Simulation summary

Formula; Method; Remark; Gibbs free energy change on adsorption (harmonic) at 200 °C and 10 Pa [eV]; Gibbs free energy change on adsorption (harmonic) at 300 °C and 10 Pa [eV]; Gibbs free energy change on adsorption (harmonic) at 400 °C and 10 Pa [eV]
Si-terminated MoSi₂(101̄1) slab (hexagonal bulk structure) with SiHBr₃ adsorbed; r²SCAN+rVV10//rev-vdW-DF2; the same calculation in rev-vdW-DF2 missed its lab check on binding energies; 0.77; 1.02; 1.27
CH3I adsorbed on Mo(111); optB88-vdW//rev-vdW-DF2; the same calculation in rev-vdW-DF2 missed its lab check on binding energies; -0.04; 0.18; 0.39